Simulation summary

MoRu (P-6m2), (11-20) surface, 5.5 Å slab | DFT (PBE) | surface formation energy 2.7 J/m²
NaCl, neutral vacant Na site (Va_Na), 32-site supercell | vdW-DF | cell spin magnetic moment 0.948 μB | largest atomic spin magnetic moment 0.096 μB
2H-CuAlO2, (11-20) surface, 4.3 Å slab | DFT (PBEsol) | surface formation energy 1.6 J/m²
WMoGe2Si2 (C2/m), (110) surface, 6.0 Å slab | DFT (r2SCAN) | density of states within about 0.2 eV of the Fermi energy 0.608 states/eV per atom
orthorhombic ZnGeN2 (Pna21), (100) surface, 13.5 Å film | DFT (PBE) | calculated bandgap energy 1.1 eV; vs expt.: bulk ZnGeN2 (orthorhombic, Pna21): band gap = 3.3 eV
C15 Mg2La (Fd-3m), neutral vacant La site (Va_La), 24-site supercell | DFT (PBEsol) | density of states within about 0.4 eV of the Fermi energy 1.036 states/eV per atom
hexagonal GeO2, (0001) surface, 9.5 Å slab | DFT (r2SCAN) | ionization potential (IP) 8.7 eV
Sc2SeTe2 (R-3m) | PBE+D3(BJ) | cell parameter a 3.931 Å | c-axis length 29.05 Å | mass per unit volume 5.436 g/cm3 | mean NN distance 2.816 Å | average interlayer spacing 9.683 Å